crystal	space group	case	functional	formation energy per atom [eV per atom]
Ga$_x$Ir$_{1-x}$As (x = 0.633)	F$\bar{4}$3m	configurationally random alloy	DFT (r2SCAN)	-0.18
Sn$_x$Pt$_{1-x}$Se$_2$ (x = 0.857)	P$\bar{3}$m1	configurationally random alloy	r2SCAN+rVV10	-0.45
tetragonal Ba$_4$Mo$_3$O$_{10}$	I4/mmm	-	DFT (r2SCAN)	-2.67
Pb$_x$Cr$_{1-x}$S (x = 0.875)	Fm$\bar{3}$m	configurationally random alloy	r2SCAN+rVV10	-0.65
orthorhombic Ti$_3$TaC$_4$	Cmmm	-	DFT (r2SCAN)	-0.96
monoclinic Nb$_2$NiSe$_4$S$_2$	C2/m	-	r2SCAN+rVV10	-0.84
trigonal BaSrPt	P3m1	-	r2SCAN+rVV10	-0.64
rhombohedral LaHBrF	R$\bar{3}$m	-	r2SCAN+rVV10	-2.54